the product complex of the gas-phase ligand exchange WBr5 + AlI3 → WBr4I + AlBrI2 (doublet) was studied in ωB97X-D3(BJ), where its Al-Br bond distance (bond that forms during the reaction) equals 2.38 Å and its Mayer bond order (MBO) of the Al–Br bond created during the reaction equals 0.75. The band of the Ru-Ti stretch of Ti bonded to three Cl and Ru (mixed with the Ti-Cl stretch of Cl bonded to two Ru and Ti; one mode per cell) at the reacting site after the step TiCl4 → TiCl3* + Cl* on bare Ru(0001) surface (1.0 nm² cell) was studied in rev-vdW-DF2 (remark: such values missed their lab check in r2SCAN+rVV10; the product may have lower forms), where its ν̃_harm equals 311 1/cm.